low-density non-crystalline InGaZnO4 (mass density 4.75 g/cm³), In atom (bonded to 5 O; to 4 O without the defect; 3.06 Å from the defect) at interstitial H (charge +1; as a hydroxyl; nearest metals Zn at 2.6 Å, Zn at 2.6 Å and In at 3.1 Å)
functional: r2SCAN
remark: such values missed their lab check, which had only other elements; a learned potential made the glass
quadrupole coupling constant C_Q of ¹¹⁵In: -319 MHz
asymmetry parameter η of the electric field gradient tensor: 0.85